* MeCHO adsorbed on W(110), with half a layer of O in threefold hollows (2×1), molecular adsorption, coverage 0.88 nm⁻²: rev-vdW-DF2 (remark: not checked against measurements) binding energy to the surface (negative if bound) -1.52 eV
* gas-phase reaction Hf(N(CH3)2)4 + SiH(NH2)3 → HfH(N(CH3)2)3 + Si(NH2)3(N(CH3)2), second reactant: a molecular model of a hydride on nitride; surface modeled: silicon nitride: PW6B95-D3(BJ)//ωB97X-D3(BJ) (remark: not checked against measurements) ΔHr(T = 298 K) 24.4 kJ/mol
* alpha-quartz SiO₂ in #154, substitutional platinum on the silicon site, charge 0, spin 1, about C2 symmetry, nucleus: O with 1 Si at 1.62 Å and 1 Pt at 1.87 Å, 1.87 Å from the atom with the most spin, mean of 2 alike: HSE06 isotropic hyperfine interaction with the oxygen-17 nucleus -11.9 MHz, ¹⁷O anisotropic hfi parameter (A∥ − a)/2 -18.2 MHz, nuclear quadrupole coupling constant of ¹⁷O -6.12 MHz, ηQ 0.79, ∫(ρ↑ − ρ↓) dV over the atom's Voronoi cell 0.225 electrons, Ns↑ − Ns↓ in the atom's PAW sphere 0.004 electrons
* SiO₂/Si₀.₇₅Ge₀.₂₅(001) strained to Si, Si dangling bond (backed by two Si and one Ge, a centre of the Pb family) near the interface, 0.9 Å into the Si0.75Ge0.25 from interface 1, total charge +1, reaction: Si-H + H on an anion → bare Si + H2: r2SCAN + transition-state theory with a kT/h prefactor (remark: one path at one site in one model; a lower spin state wasn't relaxed; the same calculation in HSE06 missed its lab check) common logarithm of the zero-point-corrected back-reaction rate in s⁻¹ at 125 °C 8.4, common logarithm of the zero-point-corrected back-reaction rate in s⁻¹ at 400 °C 10.5
* gas-phase reaction ZrCp2(OiPr)2 → ZrCp2(OH)(OiPr) + propene: transition-state theory on r2SCAN-D4//PBE0-D3(BJ) (remark: not checked against measurements) log10 k_uni (s⁻¹) in the high-pressure limit at 200 °C -13.4, log10 k_uni (s⁻¹) in the high-pressure limit at 300 °C -8.6, log10 k_uni (s⁻¹) in the high-pressure limit at 400 °C -5.2
* bare Cu(100), ordered monolayer of the alkyne C10H18 (R-C≡CH → RCC* + ½ H2, R = octyl), 4.51 molecules per nm², 2 per cell: rev-vdW-DF2 (remark: this kind of calculation missed its lab check; such changes were mostly too negative) work function shift relative to the uncoated surface -1.75 eV
* product complex for WF₆ + HOSiH₂OSiH₂OH → W(OSiH₂OSiH₂OH)F₅ + HF in the gas phase, singlet; second reactant: a molecular model of a pair of neighbouring silanols; surface modeled: silica: ωB97X-D3(BJ) entropy relative to the separated reactants at 298 K and 1 bar -154.7 J/(mol K), net charge of the first reactant fragment from Hirshfeld population analysis -0.16 e
* RuCl₂(CO)₂* → RuCl₂(CO)* + CO* on Al-terminated RuAl(100): RPBE//rev-vdW-DF2 activation barrier relative to the adsorbed reactant 1.17 eV
* ZrO₂ in #137, nickel in an interstitial position: r2SCAN with HSE06 band edges (remark: a lower state may be missing; less sure for a partly filled d or f shell; a charge may not be stable; the host's gap may be too narrow) (2+/3+) triple donor level above the valence band 1.68 eV, (2+/3+) triple donor level below the conduction band 4.03 eV
* gaseous [(LiI)2]⁺, doublet, rearranged, cation of: lithium iodide dimer: ωB97X-D3(BJ) mode 1 harmonic frequency (6 modes sorted low to high) 91 cm^-1, mode 2 harmonic frequency (6 modes sorted low to high) 127 cm^-1, mode 3 harmonic frequency (6 modes sorted low to high) 261 cm^-1, mode 4 harmonic frequency (6 modes sorted low to high) 282 cm^-1, mode 5 harmonic frequency (6 modes sorted low to high) 372 cm^-1, mode 6 harmonic frequency (6 modes sorted low to high) 385 cm^-1
* Si-terminated bare CoSi₂(111) surface (outermost trilayer Si-Co-Si), surface Co atom (bonded to 6 Si, and to Cl and Ta of the adsorbate; 0.5 Å below the adsorbate-free surface's top heavy atom) beside reacted TaCl5 (split into Cl3Ta (on Co and Si), Cl (on Si) and Cl (on Co and Si)), at a coverage of 0.91/nm²: RPBE ΔSCF on r2SCAN+rVV10 geometries (remark: its lab check passed, but had no case like this; other products may be lower) XPS chemical shift of Co 2p3/2 from the substrate component -0.29 eV
* pristine Ru(0001), C atom (bonded to H, N and C, and to Ru of the surface; one of 2 alike) of intact adsorbed imidazole, at a coverage of 0.99/nm²: r2SCAN on r2SCAN+rVV10 geometries initial-state Bader charge of C (no core hole) 0.28 e, q_Bader(C) with the core hole (hole charge included) -0.81 e, number of electrons gained by the adsorbate on core-hole formation from Bader analysis, which overestimates the charge transfer 0.85, full span of initial-state C 1s XPS shifts within the set of like atoms (highest − lowest) 0.12 eV
* W at the Mo/TaN coincidence phase boundary, (110) plane of Mo against the Ta-terminated (0001) plane of WC-type TaN, substituting at the Mo site of greatest compression, areal density one solute per 1.05 nm², 15:14 cell matching, rotation angle 0.4°, TaN in-plane strains of 1.4% and -0.7%: r²SCAN (remark: not checked against measurements; an idealized interface, with no sites tried inside the TaN) segregation energy ΔE_seg from a bulk Mo substitutional site (negative if bound) 0.00 eV
* isolated P⁰–Bi⁰ atom pair, unrestricted formalism, lowest electronic state obtained: scalar-relativistic LDA (remark: unlike r2SCAN's) Nα − Nβ at R = 0.45 Å 2
* reaction Sc(cyclo[CCHCHCHCH])* → Sc* + cyclo[CCHCHCHCH]* on Al/Sc-terminated Al3Sc(111) precovered with 10.3 N per nm², simulation cell of 1.16 nm² in the surface plane: harmonic transition-state theory on RPBE//rev-vdW-DF2 (remark: the surface itself rearranges; the barrier may be far too high, as the path may not begin at the reactant's lowest pose; the saddle has no imaginary mode on a rigid slab; the layer rearranges into a higher form than its reference, and a lower one may exist; may include a further rebuilding of the surface) log10 of the reverse reaction rate per site in s⁻¹ at unit coverages and 300 °C 5.9
* amorphous WO₃ surface bearing 4.1 OH groups per square nanometer, a model of the native oxide on W metal, bis(ethylcyclopentadienyl)ruthenium adsorbed on a full inhibitor layer of bis(dimethylamino)dimethylsilane (bound by SiMe2(NMe2)2 + 2 H* → SiC4H13N* + C2H7N; 2.0 per nm²), lateral cell area: 1.46 nm²: rev-vdW-DF2//r2SCAN+rVV10 (remark: not checked against measurements; one patch of a glass that a learned potential made) ΔE_ads for the molecularly adsorbed state (negative = stable) -0.70 eV